With r²SCAN, we obtain for ferroelectric LiTaO3 (R3c) (-1% uniaxial strain along [1-100]) an electron band mass of 1.08 m0.
With r²SCAN, we obtain for Sn₆H₁₆O₄P₂ (#2) an electron band mass of 0.57 m0.
Calculations on Ti₂Si₃C₅ (#119) with r²SCAN yield an electron band mass of 0.45 m0.
Calculations on α-silver aluminum oxide with PBEsol yield an electron band mass of 0.50 m0.
With HSE12, we obtain for C₆H₃F₃ (#15) (at a pressure of 4.5 GPa) an electron band mass of 2.66 m0.
Calculations on 15R-SiC (R3m) (+0.75% shear strain between [11-20] and [1-100]) with r²SCAN+D4 (remark: doubtful) yield an electron band mass of 0.35 m0. Experimentally, unstrained SiC (15R, R3m) has an electron mass of 1 m_e.
Calculations on C₂₂H₂₄S₂ (#2) with r²SCAN+rVV10 (remark: doubtful: the result may owe much to the strain of another method's geometry) yield an electron band mass of 4.26 m0.
With r²SCAN+rVV10, we obtain for HfSn₃S₆Se₂ (#156) an electron band mass of 0.50 m0.
With r²SCAN+rVV10, we obtain for Mo₄SeTe₇ (#156) (-3.6% biaxial strain in (0001), no Poisson relaxation) (remark: doubtful: two programs disagree under rev-vdW-DF2) an electron band mass of 0.46 m0.
With SCAN, we obtain for K₂HfPoO₆ (#225) an electron band mass of 0.33 m0.
Calculations on LaPS (#62) (+3% axial strain in the [100] direction) with PBEsol (remark: doubtful: the gap is so narrow that the bands may be inverted) yield an electron band mass of 0.33 m0.
Calculations on C₄H₅NO₄Te (#2) with r²SCAN+D3(BJ) (remark: doubtful) yield an electron band mass of 2.00 m0.
With r²SCAN+rVV10, we obtain for BTe (#42) (strained +2.25% in shear between [010] and [100]) (remark: doubtful) an electron band mass of 0.36 m0.
Calculations on fluorine (#64) with HSE06+D3 yield an electron band mass of 3.06 m0.
Calculations on krypton (#225) (ε_biax = +1% in the (111) plane) with rVV10 yield an electron band mass of 0.43 m0. Experiment gives unstrained Kr (solid, Fm-3m) an electron mass of 0.5 m_e (from Wannier series of methyl iodide impurity, impurity absorption spectra).
Calculations on NaAlSiSe₄ (#82) (keeping the AgAlSiSe₄ lattice) with SCAN yield an electron band mass of 0.66 m0.